Computed values

| formula | symmetry | case | method | remark | calculated E_gap [eV] |
|---|---|---|---|---|---|
| hexagonal Nb2Cu | P63/mmc, #194 | under 20 GPa | LDA | - | 0.00 |
| tetragonal La2AsN | P4/mmm, #123 | +2.4% [110] uniaxial strain, lateral dimensions fixed | r2SCAN | doubtful: the gap is so narrow that the bands may be crossed or inverted | 0.04 |